r²SCAN+rVV10 run on WF₆ adsorbed on hydroxylated α-Al₂O₃(0001), with 5.1 terminal OH and 5.1 bridging OH per nm², undissociated, 0.73 molecules/nm² (remark: at best metastable, as a reacted form is lower in r2SCAN+rVV10) finished: minimum W-O distance between adsorbate W and surface O = 2.03 Å, minimum F-Al distance between adsorbate F and surface Al = 1.84 Å, minimum H-bond length, surface O-H···F (H···acceptor distance) = 2.14 Å, largest change in tungsten-fluorine bond length on adsorption = 0.284 Å